Simulation summary

When lone silver adatom on suspended monolayer graphene with a subnanometre pore of one missing C6 ring, its 6 rim atoms replaced by nitrogen is calculated with HSE06+rVV10 on r2SCAN+rVV10 geometries (remark: the same calculation in r2SCAN+rVV10 missed its lab check), the binding energy (at its deepest site, against the free atom, positive if bound) is 3.04 eV and the energy relative to an adatom on the pristine sheet (at its deepest site) is -2.86 eV. When a niobium-on-indium substitution in indium phosphide (InP) is calculated with r2SCAN+rVV10 (remark: the spin is unsure), the unpaired electrons (charge +2) is 0.0, the unpaired electrons (charge +1) is 1, the unpaired electrons (charge 0) is 2, the local moment on the Nb atom (charge +1, in its PAW sphere) is 0.67 μB and the local moment on the Nb atom (charge 0, in its PAW sphere) is 1.23 μB. We ran hybrid DFT (HSE06) on a defect pair of a lattice vacancy and hydrogen in an interstitial position in cubic carbon (C) (Fd-3m, cubic) (charge -2, spin 1/2, about Cs symmetry, nucleus: C with 4 C at 1.48 to 1.55 Å, 1.48 Å from the atom with the most spin, mean of 2 alike, the higher in isotropic coupling's size of 2 such) and found that its isotropic ¹³C hyperfine coupling a is -15.3 MHz, its axial ¹³C hyperfine coupling b (A∥ = a + 2b) is 0.79 MHz, its net spin on the atom (in its Voronoi cell) is -0.006 electrons, its net s spin on the atom (in its PAW sphere) is -0.002 electrons and its net p spin on the atom (in its PAW sphere) is -0.010 electrons. When decomposition of adsorbed CHCHCH to adsorbed C2H2 and adsorbed CH on Al/Ir-terminated IrAl(110) is calculated with optB88-vdW//rev-vdW-DF2 (remark: not checked against measurements), the reaction energy (each species adsorbed separately) is 0.35 eV. When the dissociative (e,2e) reaction of gas-phase TiCl2Br2 leading to neutral TiClBr2 and the Cl⁺ ion is calculated with B2GP-PLYP-D3(BJ)//ωB97X-D3(BJ) (remark: not checked against measurements), the thermochemical threshold energy at 0 K is 16.98 eV. When an O atom (bonded to 2 In, 1 Ga and 1 Zn at 1.97 to 2.20 Å) in amorphous In-Ga-Zn oxide (In:Ga:Zn = 4:2:3) (defect-free, quenched sample 6) is calculated with HSE06 on r2SCAN geometries (remark: such values missed their lab check; a learned potential made the glass), the quadrupole coupling C_Q of ¹⁷O is -2.39 MHz. When the dissociative attachment of a free electron to GeCl2I (gas phase, products GeCl2⁻ and I) is calculated with r2SCAN-D4//ωB97X-D3(BJ) (remark: not checked against measurements), the thermochemical threshold energy at 0 K is -0.53 eV. We ran ωB97M-V//ωB97X-D3(BJ) on the gas-phase dissociation NiCl2(NMe3)⁺ (in loosely held pieces) → NiCl(NMe3)⁺ + Cl (remark: not checked against measurements) and found that its dissociation energy at 0 K is 2.03 eV. We ran DFT (r2SCAN) on Mn at the coincidence interface of Cu(111) with cubic (3C) SiC(111) terminated by Si (solute replacing Cu, d = 1.0 Å from the interface plane, solute density 1/0.72 nm⁻², coincidence cell 13:9, twist 13.9°, ε(SiC) = -1.4%, -1.4%) (remark: not checked against measurements; an idealized interface, with no sites tried inside the SiC) and found that its segregation energy from a substitutional site in bulk Cu (negative if bound) is -0.31 eV. We ran ωB97X-D3(BJ) on the transition state of the gas-phase silylation ScBr3 + Si2H6 → Sc(SiH3)Br2 + SiH3Br (singlet path) and found that its magnitude of the imaginary frequency is 192 cm-1, its Sc-Si distance (additional bond between the two reactants) is 3.22 Å, its Sc-Si Mayer bond order (additional bond between the two reactants) is 0.17, its Sc-H distance (additional bond between the two reactants) is 2.17 Å, its Sc-H Mayer bond order (additional bond between the two reactants) is 0.22 and its total Hirshfeld charge on the first reactant's atoms is -0.08 e. We ran DFT (r2SCAN) on ZrO2:(Y,Nb) in the polar Pca2₁ phase, on 6.25% and 6.25% of cation sites respectively ((001) film, equibiaxial strain 0%, one SQS realization, cell contents Zr28Y2Nb2O64) (remark: not checked against measurements) and found that its lattice constant a is 5.293 Å, its lattice constant b is 5.080 Å and its lattice constant c is 5.107 Å. When Bi single atom on defective free-standing 1H-WS2 monolayer with a four-atom vacancy (1 W + 3 neighbouring S) cut from the upper side (landing site when arriving from above) is calculated with r2SCAN+rVV10 (remark: this method missed its lab check), the height above the sheet's mid-plane is 1.91 Å. We ran HSE06 on r2SCAN geometries on an In atom (bonded to 5 O; 2.92 Å from the defect) at interstitial H (charge -1; as H on metal; nearest metals In at 1.9 Å, In at 2.1 Å, In at 2.9 Å, In at 3.2 Å and In at 3.7 Å) in a-InGaZnO (In:Ga:Zn = 3:1:1) (remark: such values missed their lab check, which had only other elements; a learned potential made the glass; usually not the lowest form at this charge; includes a lasting rearrangement of the glass) and found that its quadrupole coupling C_Q of ¹¹⁵In is 168 MHz. When a Hf atom (in C13H17Hf; bonded to 11 C, and to O of the surface) of the adsorbed product of the step O-H* + Hf(MeCp)2Me(OMe) → O-Hf(MeCp)2Me* + MeOH on (-111)-oriented monoclinic HfO2 after surface hydroxylation (2.3 × 10¹⁴ terminal and 2.3 × 10¹⁴ bridging OH groups/cm²) (at a coverage of 0.76/nm²) is calculated with r2SCAN on r2SCAN+rVV10 geometries (remark: the product may have lower forms), the Bader charge of Hf (ground state) is 2.21 e, the Bader charge of Hf (with the core hole, counting its charge) is 2.13 e and the adsorbate's gain of Bader electrons with the core hole (which overstates the charge transfer) is 0.26. We ran r2SCAN + defect scattering theory on substitutional S (S_Ta) in the off-centre configuration in cubic tantalum (Ta) (Im-3m, cubic) and found that its residual resistivity in the dilute limit is 6.81 μΩ cm per at.%. When the gas-phase dissociation ZrCl2(OEt) → ZrCl(OEt) + Cl is calculated with CCSD(T)//ωB97X-D3(BJ) (remark: not checked against measurements; a ground state's spin is unsure), the bond dissociation energy at 0 K is 5.42 eV.